DFT results

According to r2SCAN meta-GGA, Ruddlesden-Popper Sr2HfO4 has a ΔHf of -3.4 eV/atom.
According to PBEsol, SiC: 4H-SiC with 2 C, 1 F and 1 N added, in charge state +1, structure bc7b53 has an energy relative to the starting structure of -5.47 eV.
According to GW (G₀W₀@r2SCAN), rhombohedral NaVF6 (R-3) has a calculated Eg of 7.1 eV.
At the DFT (PBE) level, hexagonal BaLa2Au3Ge3 (0001) (P-6m2) shows a WF of 1.6 eV.